Calculated properties

- sodium lead tin chloride Na2PbSnCl6 in #146: HSE06 lowest optical phonon at the zone centre (negative if imaginary) 53.36 cm⁻¹
- 4H-Ge in P63/mmc: SG4 lowest optical phonon at the zone centre (negative if imaginary) 38.01 cm⁻¹
- Au2InAlS2Se2 in C2, -1% biaxial strain in the (010) plane: r²SCAN lowest optical phonon at the zone centre (negative if imaginary) 22.10 cm⁻¹, mean electronic relative permittivity 6.877, long-wavelength refractive index (mean over directions) 2.622
- Ba2NF in #166: r2SCAN+D4 lowest optical phonon at the zone centre (negative if imaginary) 56.73 cm⁻¹
- Bi2OS2 in Ibam, +3% shear strain between [100] and [001]: PBEsol lowest optical phonon at the zone centre (negative if imaginary) 25.20 cm⁻¹, mean electronic relative permittivity 14.94, long-wavelength refractive index (mean over directions) 3.866
- sodium iridium selenide NaIrSe2 in #166: PET-OMat-S+D3(BJ) (machine-learned potential) lowest optical phonon at the zone centre (negative if imaginary) 130.9 cm⁻¹
- indium gallium arsenide InGaAs2 in #8, ε_biax = +1.5% in the (001) plane, all other strains zero: r²SCAN lowest optical phonon at the zone centre (negative if imaginary) 46.27 cm⁻¹
- Sr2RuRhFe2Si4 in #21: MACE-MPA-0 (machine-learned potential) lowest optical phonon at the zone centre (negative if imaginary) 110.0 cm⁻¹
- Fe2Al3Ga intermetallic in #5, under biaxial strain of +1% in the (001) plane: CHGNet 0.3.0 (machine-learned potential) lowest optical phonon at the zone centre (negative if imaginary) 58.17 cm⁻¹
- Li3CeBi2 intermetallic in #164, under biaxial strain of +1.5% in the (10-10) plane: PBEsol lowest optical phonon at the zone centre (negative if imaginary) 62.96 cm⁻¹
- chalcopyrite CuInS2 in #122, under biaxial strain of +3% in the (001) plane: PBEsol lowest optical phonon at the zone centre (negative if imaginary) 72.13 cm⁻¹
- Ta3V2W intermetallic in #65: HSE06 lowest optical phonon at the zone centre (negative if imaginary) 102.6 cm⁻¹